Simulation summary

Q: What does PBEsol give for Ni2RuAlC (No. 123)?
A: The elastic constant C33 is 540.5 GPa, the elastic constant C44 is 85.47 GPa, the Poisson's ratio (Hill average) is 0.313, the longitudinal speed of sound in a polycrystal is 7.022 km/s, the transverse speed of sound in a polycrystal is 3.661 km/s and the elastic Debye temperature is 546.7 K.

Task: estimate the LDA result for InNaAsH (No. 186).
Answer: elastic constant C33 29.62 GPa, elastic constant C44 19.15 GPa, Poisson's ratio (Hill average) 0.234, longitudinal speed of sound in a polycrystal 3.671 km/s, transverse speed of sound in a polycrystal 2.163 km/s and elastic Debye temperature 262.5 K

Task: estimate the r²SCAN result for HgBeSiSe4 (No. 82).
Answer: elastic constant C33 67.17 GPa, elastic constant C44 34.75 GPa, Poisson's ratio (Hill average) 0.267, longitudinal speed of sound in a polycrystal 3.803 km/s, transverse speed of sound in a polycrystal 2.144 km/s and elastic Debye temperature 247.3 K

Q: What does PBEsol give for Sr2CuH6 (P-3m1)?
A: The elastic constant C33 is 91.59 GPa, the elastic constant C44 is 35.81 GPa, the Poisson's ratio (Hill average) is 0.232, the longitudinal speed of sound in a polycrystal is 4.907 km/s, the transverse speed of sound in a polycrystal is 2.898 km/s and the elastic Debye temperature is 433.3 K.

Q: What does r²SCAN give for V2MoN (No. 129) (remark: doubtful)?
A: The elastic constant C33 is 410.2 GPa.

Task: estimate the PBEsol result for CuIr5 (No. 123).
Answer: elastic constant C33 440.1 GPa, elastic constant C44 206.2 GPa, Poisson's ratio (Hill average) 0.266, longitudinal speed of sound in a polycrystal 5.259 km/s, transverse speed of sound in a polycrystal 2.970 km/s and elastic Debye temperature 410.9 K

Task: estimate the PBEsol result for Y4InGaN2 (P-6m2).
Answer: elastic constant C33 166.8 GPa, elastic constant C44 51.31 GPa, Poisson's ratio (Hill average) 0.262, longitudinal speed of sound in a polycrystal 5.249 km/s, transverse speed of sound in a polycrystal 2.983 km/s and elastic Debye temperature 364.1 K

Q: What does r²SCAN give for InY4S3 (No. 139)?
A: The elastic constant C33 is 193.3 GPa, the elastic constant C44 is 33.93 GPa, the Poisson's ratio (Hill average) is 0.243, the longitudinal speed of sound in a polycrystal is 5.356 km/s, the transverse speed of sound in a polycrystal is 3.121 km/s and the elastic Debye temperature is 360.0 K.

Q: What does HSE06 give for ZrInAl2 (P4/mmm)?
A: The elastic constant C33 is 174.8 GPa, the elastic constant C44 is 48.31 GPa, the Poisson's ratio (Hill average) is 0.298, the longitudinal speed of sound in a polycrystal is 5.267 km/s, the transverse speed of sound in a polycrystal is 2.825 km/s and the elastic Debye temperature is 353.4 K.

Task: estimate the rev-vdW-DF2 result for Sn2ZrS6 (No. 164).
Answer: elastic constant C33 32.07 GPa, elastic constant C44 10.35 GPa, Poisson's ratio (Hill average) 0.232 and hole mass (harmonic mean over directions) 0.816 m_e

Task: estimate the N12 result for Cs2I3BrF2 (No. 107).
Answer: elastic constant C33 36.54 GPa, elastic constant C44 0.35 GPa and Poisson's ratio (Hill average) 0.380

Task: estimate the PBEsol result for V2Nb2C3N (No. 166).
Answer: elastic constant C33 541.5 GPa, elastic constant C44 209.3 GPa, Poisson's ratio (Hill average) 0.246, longitudinal speed of sound in a polycrystal 8.972 km/s, transverse speed of sound in a polycrystal 5.204 km/s and elastic Debye temperature 803.6 K

Q: What does r²SCAN give for SnIn2CaO6 (No. 148)?
A: The elastic constant C33 is 113.9 GPa, the elastic constant C44 is 39.06 GPa, the Poisson's ratio (Hill average) is 0.263, the longitudinal speed of sound in a polycrystal is 5.665 km/s, the transverse speed of sound in a polycrystal is 3.212 km/s and the elastic Debye temperature is 436.6 K.